{"compound": "gas-phase dissociative ionization e⁻ + PH2(OMe) → PH(OMe) + H⁺ + 2 e⁻", "method": "PBE0-D3(BJ)//ωB97X-D3(BJ)", "remark": "not checked against measurements", "0 K thermochemical threshold energy [eV]": 16.80}
{"compound": "gas-phase dissociative ionization e⁻ + MoCpMe2 → MoMe2⁺ + Cp + 2 e⁻", "method": "PBE0-D3(BJ)//ωB97X-D3(BJ)", "remark": "not checked against measurements; a ground state's spin is unsure", "0 K thermochemical threshold energy [eV]": 10.59}
{"compound": "gas-phase dissociative attachment (e + Mo(PF₃)₃ → PF₃⁻ + Mo(PF₃)₂)", "method": "r²SCAN-D4//ωB97X-D3(BJ)", "remark": "not checked against measurements; a ground state's spin is unsure", "0 K thermochemical threshold energy [eV]": 2.93}
{"compound": "gas-phase dissociative electron attachment e⁻ + EtCpH → C7H9 (SMILES C[CH]C1=CC=CC1) + H⁻", "system": "parent molecule: 1-ethylcyclopentadiene", "method": "CCSD(T)//ωB97X-D3(BJ)", "remark": "not checked against measurements", "0 K thermochemical threshold energy [eV]": 2.67}
{"compound": "gas-phase reaction e + InBr₃(CO) → InBr₂(CO) + Br⁺ + 2e", "method": "B2GP-PLYP-D3(BJ)//ωB97X-D3(BJ)", "remark": "not checked against measurements", "0 K thermochemical threshold energy [eV]": 14.93}
{"compound": "the gas-phase dissociative ionization e⁻ + Al(SiH3)Cl2 → AlCl2 + SiH3⁺ + 2 e⁻", "method": "PBE0-D3(BJ)//ωB97X-D3(BJ)", "remark": "not checked against measurements", "0 K thermochemical threshold energy [eV]": 11.14}
{"compound": "gas-phase dissociative ionization e⁻ + ZrF(NMe2) → ZrF + NMe2⁺ + 2 e⁻", "method": "B2GP-PLYP-D3(BJ)//ωB97X-D3(BJ)", "remark": "not checked against measurements; a ground state's spin is unsure; spin-contaminated; the ion is taken intact, though it has a lower isomer", "0 K thermochemical threshold energy [eV]": 12.72}
{"compound": "the gas-phase dissociative ionization e⁻ + BeMe2 → BeMe⁺ + CH3 + 2 e⁻", "method": "PBE0-D3(BJ)//ωB97X-D3(BJ)", "remark": "not checked against measurements", "0 K thermochemical threshold energy [eV]": 11.78}
{"compound": "gas-phase dissociative ionization e⁻ + GeH2(OMe) → GeH2 + OCH3⁺ (rearranged) + 2 e⁻", "method": "B2GP-PLYP-D3(BJ)//ωB97X-D3(BJ)", "remark": "not checked against measurements", "0 K thermochemical threshold energy [eV]": 9.88}
{"compound": "gas-phase dissociative ionization e⁻ + SnMe(OMe)2 → SnMe(OMe)⁺ + OCH3 + 2 e⁻", "method": "r²SCAN-D4//ωB97X-D3(BJ)", "remark": "not checked against measurements", "0 K thermochemical threshold energy [eV]": 9.71}
{"compound": "dissociative electron attachment to gas-phase SnH₂F yielding SnHF⁻ + H", "method": "ωB97M-V//ωB97X-D3(BJ)", "remark": "not checked against measurements", "0 K thermochemical threshold energy [eV]": 0.41}
{"compound": "gas-phase reaction e + SiFClBr₂ → SiFBr₂ + Cl⁺ + 2e", "method": "CCSD(T)//ωB97X-D3(BJ)", "remark": "not checked against measurements", "0 K thermochemical threshold energy [eV]": 17.59}
{"compound": "gas-phase dissociative ionization e⁻ + GeMeI2 → GeI2 + CH3⁺ + 2 e⁻", "method": "CCSD(T)//ωB97X-D3(BJ)", "remark": "not checked against measurements", "0 K thermochemical threshold energy [eV]": 11.23}
{"compound": "the gas-phase dissociative electron attachment e⁻ + CF2BrCF2Br → CF2BrCFBr + F⁻", "system": "parent molecule: 1,2-dibromotetrafluoroethane", "method": "CCSD(T)//ωB97X-D3(BJ)", "remark": "not checked against measurements", "0 K thermochemical threshold energy [eV]": 1.54}
{"compound": "dissociative electron attachment to gas-phase ZnF(OH) yielding Zn(OH)⁻ + F", "method": "PBE0-D3(BJ)//ωB97X-D3(BJ)", "remark": "not checked against measurements", "0 K thermochemical threshold energy [eV]": 3.62}
{"compound": "gas-phase dissociative electron attachment e⁻ + SnCl4(NHMe2) → SnCl4⁻ + HNMe2", "method": "ωB97M-V//ωB97X-D3(BJ)", "remark": "not checked against measurements", "0 K thermochemical threshold energy [eV]": -1.59}